At the DFT-PBEsol level, a neutral indium vacancy defect in orthorhombic InBi (indium bismuthide) (space group Cmce, no. 64) (calculated in a cell of 32 atoms) shows an average outward relaxation of the first-neighbor shell around the defect of -0.088 Å and a maximum host-atom displacement of 0.219 Å.
At the r2SCAN+SOC level, the (10-10) surface of LaScNi2Sn2 (space group P-3m1) (3.8 Å film) (remark: doubtful: it includes the strain energy of another functional's geometry) shows an E$_{surf}$ of 1.5 J/m2.